Computed values

| Formula | System | Method | Remark | Result |
|---|---|---|---|---|
| wurtzite ZnO with Cd on 25% of the cation sites | (0001) film at +1% biaxial strain, one quasi-random Zn36Cd12O48 cell, uniform polarization reversal through the layered hexagonal structure | r2SCAN+rVV10 | not checked against measurements | switching barrier 179.9 meV per formula unit; energy of the reversed state relative to the start, with the dopants left in place 0.8 meV per formula unit; spontaneous polarization (half the charge switched along c) 74.3 μC/cm² |
| initially clean TiN(100) with 2.8 Cl atoms added per nm² | recoil ejection of TiCl from the surface, single 8.573 eV recoil event, entire TiCl fragment knocked perpendicularly away from the surface, initially held by 5 Ti–N bonds with its Ti atom 2.31 Å lower than the highest atom, lateral cell area 0.71 nm², 0 K | r2SCAN molecular dynamics | - | gain in potential energy (at 13.32 fs) 0.90 eV; gain in potential energy (at 24.46 fs) 2.30 eV; gain in potential energy (at 39.51 fs) 4.31 eV; gain in potential energy (at 59.11 fs) 5.60 eV; gain in potential energy (at 84.37 fs) 6.69 eV; gain in potential energy (at 118.05 fs) 7.31 eV |